Compound; Space group; System; Functional; Theoretical energy gap [eV]
PuB12; Fm-3m; uniaxial strain ε = +3% along [001]; HSE12s; 0.0
SrPbHf2O6; Imm2; -; hybrid DFT (HSE06); 4.7